Calculated properties

According to r2SCAN+rVV10 shifted to the HSE06 gap, NaLaIn2Br6 in R3 has a direct optical absorption onset E_onset at 1 μm⁻¹ of 4.09 eV, a calculated absorption edge offset above E_g of 0.03 eV, a direct optical absorption onset E_onset at 10 μm⁻¹ of 4.27 eV, a direct contribution to the absorption coefficient at 589 nm of 0.00 per μm and a η_max of an ideal 0.5 μm thick solar cell (direct transitions only) of 0.0 %.
At the r2SCAN shifted to the HSE06 gap level, Dion–Jacobson Ta3Ca2RbO10 shows a direct optical absorption onset E_onset at 1 μm⁻¹ of 4.88 eV, a calculated absorption edge offset above E_g of 1.19 eV, a direct optical absorption onset E_onset at 10 μm⁻¹ of 5.75 eV, a direct contribution to the absorption coefficient at 589 nm of 0.00 per μm and a η_max of an ideal 0.5 μm thick solar cell (direct transitions only) of 0.0 %.
According to r2SCAN+rVV10 shifted to the HSE06 gap, TcPbO4F in C2/m has a direct optical absorption onset E_onset at 1 μm⁻¹ of 3.51 eV, a calculated absorption edge offset above E_g of 0.19 eV, a direct optical absorption onset E_onset at 10 μm⁻¹ of 3.70 eV, a direct contribution to the absorption coefficient at 589 nm of 0.00 per μm and a η_max of an ideal 0.5 μm thick solar cell (direct transitions only) of 1.1 %.
At the r2SCAN+rVV10 shifted to the HSE06 gap level, Tl2NaSbCl6 in P21/c shows a direct optical absorption onset E_onset at 1 μm⁻¹ of 4.10 eV, a calculated absorption edge offset above E_g of 0.15 eV, a direct optical absorption onset E_onset at 10 μm⁻¹ of 4.23 eV, a direct contribution to the absorption coefficient at 589 nm of 0.00 per μm and a η_max of an ideal 0.5 μm thick solar cell (direct transitions only) of 0.0 %.
According to r2SCAN+rVV10 shifted to the HSE06 gap, MnLaFrSe3 in Cmcm has a direct optical absorption onset E_onset at 1 μm⁻¹ of 3.13 eV, a calculated absorption edge offset above E_g of 0.23 eV, a direct optical absorption onset E_onset at 10 μm⁻¹ of 3.50 eV, a direct contribution to the absorption coefficient at 589 nm of 0.00 per μm and a η_max of an ideal 0.5 μm thick solar cell (direct transitions only) of 3.2 %.
At the r2SCAN shifted to the HSE06 gap level, Ga4K2O7 in P-31m shows a direct optical absorption onset E_onset at 1 μm⁻¹ of 5.00 eV, a calculated absorption edge offset above E_g of 0.11 eV, a direct optical absorption onset E_onset at 10 μm⁻¹ of 5.61 eV, a direct contribution to the absorption coefficient at 589 nm of 0.00 per μm and a η_max of an ideal 0.5 μm thick solar cell (direct transitions only) of 0.0 %.
According to r2SCAN+U shifted to the HSE06 gap, CeSrTlCl6 in P-31c has a direct optical absorption onset E_onset at 1 μm⁻¹ of 6.24 eV, a calculated absorption edge offset above E_g of 1.40 eV, a direct optical absorption onset E_onset at 10 μm⁻¹ of 7.90 eV, a direct contribution to the absorption coefficient at 589 nm of 0.00 per μm and a η_max of an ideal 0.5 μm thick solar cell (direct transitions only) of 0.0 %.
At the r2SCAN shifted to the HSE06 gap level, UPm6O12 in R-3 (remark: 4f levels left out) shows a direct optical absorption onset E_onset at 1 μm⁻¹ of 4.35 eV, a calculated absorption edge offset above E_g of 0.77 eV, a direct optical absorption onset E_onset at 10 μm⁻¹ of 4.96 eV, a direct contribution to the absorption coefficient at 589 nm of 0.00 per μm and a η_max of an ideal 0.5 μm thick solar cell (direct transitions only) of 0.2 %.
At the r2SCAN+rVV10 shifted to the HSE06 gap level, InYLi2Br6 in R3 shows a direct optical absorption onset E_onset at 1 μm⁻¹ of 4.02 eV, a calculated absorption edge offset above E_g of 0.06 eV, a direct optical absorption onset E_onset at 10 μm⁻¹ of 4.03 eV, a direct contribution to the absorption coefficient at 589 nm of 0.00 per μm and a η_max of an ideal 0.5 μm thick solar cell (direct transitions only) of 0.0 %.
According to r2SCAN+rVV10 shifted to the HSE06 gap, C30H37NO6 in P1 has a direct optical absorption onset E_onset at 1 μm⁻¹ of 3.93 eV, a calculated absorption edge offset above E_g of 0.01 eV, a direct optical absorption onset E_onset at 10 μm⁻¹ of 3.94 eV, a direct contribution to the absorption coefficient at 589 nm of 0.00 per μm and a η_max of an ideal 0.5 μm thick solar cell (direct transitions only) of 0.1 %.
At the r2SCAN shifted to the HSE06 gap level, Al3EuSrO7 in Cmm2 shows a direct optical absorption onset E_onset at 1 μm⁻¹ of 3.21 eV, a calculated absorption edge offset above E_g of 0.05 eV, a direct optical absorption onset E_onset at 10 μm⁻¹ of 3.56 eV, a direct contribution to the absorption coefficient at 589 nm of 0.00 per μm and a η_max of an ideal 0.5 μm thick solar cell (direct transitions only) of 2.7 %.
According to r2SCAN+rVV10 shifted to the HSE06 gap, C10H10O4 in P21/c has a direct optical absorption onset E_onset at 1 μm⁻¹ of 5.48 eV, a calculated absorption edge offset above E_g of 0.04 eV, a direct optical absorption onset E_onset at 10 μm⁻¹ of 5.67 eV, a direct contribution to the absorption coefficient at 589 nm of 0.00 per μm and a η_max of an ideal 0.5 μm thick solar cell (direct transitions only) of 0.0 %.
At the r2SCAN+rVV10 shifted to the HSE06 gap level, C12H15N5O8 in P-1 shows a direct optical absorption onset E_onset at 1 μm⁻¹ of 3.98 eV, a calculated absorption edge offset above E_g of 0.07 eV, a direct optical absorption onset E_onset at 10 μm⁻¹ of 4.01 eV, a direct contribution to the absorption coefficient at 589 nm of 0.00 per μm and a η_max of an ideal 0.5 μm thick solar cell (direct transitions only) of 0.0 %.
According to r2SCAN+rVV10 shifted to the HSE06 gap, C2H5CdN3O5S in P-1 has a direct optical absorption onset E_onset at 1 μm⁻¹ of 6.45 eV, a calculated absorption edge offset above E_g of 0.05 eV, a direct optical absorption onset E_onset at 10 μm⁻¹ of 7.31 eV, a direct contribution to the absorption coefficient at 589 nm of 0.00 per μm and a η_max of an ideal 0.5 μm thick solar cell (direct transitions only) of 0.0 %.
According to r2SCAN shifted to the HSE06 gap, BiSc(BO3)2 in R-3 has a direct optical absorption onset E_onset at 1 μm⁻¹ of 5.31 eV, a calculated absorption edge offset above E_g of 0.18 eV, a direct optical absorption onset E_onset at 10 μm⁻¹ of 5.43 eV, a direct contribution to the absorption coefficient at 589 nm of 0.00 per μm and a η_max of an ideal 0.5 μm thick solar cell (direct transitions only) of 0.0 %.
At the r2SCAN+rVV10 shifted to the HSE06 gap level, Cu2BiRbCl6 in R-3 shows a direct optical absorption onset E_onset at 1 μm⁻¹ of 3.57 eV, a calculated absorption edge offset above E_g of 0.06 eV, a direct optical absorption onset E_onset at 10 μm⁻¹ of 3.87 eV, a direct contribution to the absorption coefficient at 589 nm of 0.00 per μm and a η_max of an ideal 0.5 μm thick solar cell (direct transitions only) of 1.0 %.
At the r2SCAN shifted to the HSE06 gap level, PbSrSiO4 in P212121 shows a direct optical absorption onset E_onset at 1 μm⁻¹ of 5.04 eV, a calculated absorption edge offset above E_g of 0.09 eV, a direct optical absorption onset E_onset at 10 μm⁻¹ of 5.07 eV, a direct contribution to the absorption coefficient at 589 nm of 0.00 per μm and a η_max of an ideal 0.5 μm thick solar cell (direct transitions only) of 0.0 %.
According to r2SCAN shifted to the HSE06 gap, KNdC2O6 in Pmn21 (remark: 4f levels left out) has a direct optical absorption onset E_onset at 1 μm⁻¹ of 6.51 eV, a calculated absorption edge offset above E_g of 0.23 eV, a direct optical absorption onset E_onset at 10 μm⁻¹ of 7.53 eV, a direct contribution to the absorption coefficient at 589 nm of 0.00 per μm and a η_max of an ideal 0.5 μm thick solar cell (direct transitions only) of 0.0 %.
According to r2SCAN+rVV10 shifted to the HSE06 gap, C16H20N10O8Zn in P-1 has a direct optical absorption onset E_onset at 1 μm⁻¹ of 4.55 eV, a calculated absorption edge offset above E_g of 0.04 eV, a direct optical absorption onset E_onset at 10 μm⁻¹ of 4.84 eV, a direct contribution to the absorption coefficient at 589 nm of 0.00 per μm and a η_max of an ideal 0.5 μm thick solar cell (direct transitions only) of 0.0 %.
At the r2SCAN+rVV10 shifted to the HSE06 gap level, Cs6HF5 in C2/m shows a direct optical absorption onset E_onset at 1 μm⁻¹ of 5.21 eV, a calculated absorption edge offset above E_g of 0.55 eV, a direct optical absorption onset E_onset at 10 μm⁻¹ of 5.32 eV, a direct contribution to the absorption coefficient at 589 nm of 0.00 per μm and a η_max of an ideal 0.5 μm thick solar cell (direct transitions only) of 0.0 %.
At the r2SCAN+rVV10 shifted to the HSE06 gap level, PbSrCs2Br6 in P4/mmm shows a direct optical absorption onset E_onset at 1 μm⁻¹ of 2.87 eV, a calculated absorption edge offset above E_g of 0.01 eV, a direct optical absorption onset E_onset at 10 μm⁻¹ of 3.71 eV, a direct contribution to the absorption coefficient at 589 nm of 0.00 per μm and a η_max of an ideal 0.5 μm thick solar cell (direct transitions only) of 6.0 %.
At the r2SCAN+U shifted to the HSE06 gap level, Sr2CoO6H6 in P21/c shows a direct optical absorption onset E_onset at 1 μm⁻¹ of 5.70 eV, a calculated absorption edge offset above E_g of 0.96 eV, a direct optical absorption onset E_onset at 10 μm⁻¹ of 6.19 eV, a direct contribution to the absorption coefficient at 589 nm of 0.00 per μm and a η_max of an ideal 0.5 μm thick solar cell (direct transitions only) of 0.0 %.
According to r2SCAN+rVV10 shifted to the HSE06 gap, LaH2I in R-3m has a direct optical absorption onset E_onset at 1 μm⁻¹ of 3.42 eV, a calculated absorption edge offset above E_g of 0.41 eV, a direct optical absorption onset E_onset at 10 μm⁻¹ of 3.55 eV, a direct contribution to the absorption coefficient at 589 nm of 0.00 per μm and a η_max of an ideal 0.5 μm thick solar cell (direct transitions only) of 1.3 %.
According to r2SCAN+rVV10 shifted to the HSE06 gap, TlPb8O4Br9 in P4/n has a direct optical absorption onset E_onset at 1 μm⁻¹ of 3.87 eV, a calculated absorption edge offset above E_g of 0.17 eV, a direct optical absorption onset E_onset at 10 μm⁻¹ of 4.09 eV, a direct contribution to the absorption coefficient at 589 nm of 0.00 per μm and a η_max of an ideal 0.5 μm thick solar cell (direct transitions only) of 0.3 %.
At the r2SCAN+U shifted to the HSE06 gap level, CaNiGe2O6 in P21/c shows a direct optical absorption onset E_onset at 1 μm⁻¹ of 5.04 eV, a calculated absorption edge offset above E_g of 0.83 eV, a direct optical absorption onset E_onset at 10 μm⁻¹ of 5.61 eV, a direct contribution to the absorption coefficient at 589 nm of 0.00 per μm and a η_max of an ideal 0.5 μm thick solar cell (direct transitions only) of 0.0 %.
According to r2SCAN+rVV10 shifted to the HSE06 gap, CsRb2TeF in P4/mmm has a direct optical absorption onset E_onset at 1 μm⁻¹ of 3.09 eV, a calculated absorption edge offset above E_g of 0.13 eV, a direct optical absorption onset E_onset at 10 μm⁻¹ of 3.68 eV, a direct contribution to the absorption coefficient at 589 nm of 0.00 per μm and a η_max of an ideal 0.5 μm thick solar cell (direct transitions only) of 4.0 %.
According to r2SCAN+rVV10 shifted to the HSE06 gap, C32H28Br2CuN4 in P-1 has a direct optical absorption onset E_onset at 1 μm⁻¹ of 3.40 eV, a calculated absorption edge offset above E_g of 0.62 eV, a direct optical absorption onset E_onset at 10 μm⁻¹ of 3.81 eV, a direct contribution to the absorption coefficient at 589 nm of 0.00 per μm and a η_max of an ideal 0.5 μm thick solar cell (direct transitions only) of 2.7 %.
At the r2SCAN shifted to the HSE06 gap level, Ra2La4CuPtO10 in Cmmm shows a direct optical absorption onset E_onset at 1 μm⁻¹ of 3.30 eV, a calculated absorption edge offset above E_g of 0.02 eV, a direct optical absorption onset E_onset at 10 μm⁻¹ of 5.01 eV, a direct contribution to the absorption coefficient at 589 nm of 0.00 per μm and a η_max of an ideal 0.5 μm thick solar cell (direct transitions only) of 1.9 %.
At the r2SCAN shifted to the HSE06 gap level, Bi4O5I2 in P21 shows a direct optical absorption onset E_onset at 1 μm⁻¹ of 3.48 eV, a calculated absorption edge offset above E_g of 0.27 eV, a direct optical absorption onset E_onset at 10 μm⁻¹ of 3.83 eV, a direct contribution to the absorption coefficient at 589 nm of 0.00 per μm and a η_max of an ideal 0.5 μm thick solar cell (direct transitions only) of 1.3 %.
At the r2SCAN shifted to the HSE06 gap level, GeO2 in Ama2 shows a direct optical absorption onset E_onset at 1 μm⁻¹ of 6.11 eV, a calculated absorption edge offset above E_g of 0.39 eV, a direct optical absorption onset E_onset at 10 μm⁻¹ of 6.44 eV, a direct contribution to the absorption coefficient at 589 nm of 0.00 per μm and a η_max of an ideal 0.5 μm thick solar cell (direct transitions only) of 0.0 %.
According to r2SCAN+rVV10 shifted to the HSE06 gap, PaIn2PbCl8 in P2/m has a direct optical absorption onset E_onset at 1 μm⁻¹ of 4.42 eV, a calculated absorption edge offset above E_g of 1.19 eV, a direct optical absorption onset E_onset at 10 μm⁻¹ of 4.90 eV, a direct contribution to the absorption coefficient at 589 nm of 0.00 per μm and a η_max of an ideal 0.5 μm thick solar cell (direct transitions only) of 0.4 %.
At the r2SCAN shifted to the HSE06 gap level, Hg2TlCsF8 in P2/m shows a direct optical absorption onset E_onset at 1 μm⁻¹ of 4.27 eV, a calculated absorption edge offset above E_g of 0.70 eV, a direct optical absorption onset E_onset at 10 μm⁻¹ of 5.16 eV, a direct contribution to the absorption coefficient at 589 nm of 0.00 per μm and a η_max of an ideal 0.5 μm thick solar cell (direct transitions only) of 0.0 %.